Computed values

Crystal & Symmetry & Theory & Remark & Mixing energy relative to Rb2TiBrCl5 and K2TiBrCl5 in the I4mm structure [meV per atom] \\
\hline
BrCl5KRbTi & Imm2 & PET-OMat-S (machine-learned potential) & doubtful: the cell and its end members may not have kept one structure & 0.893 \\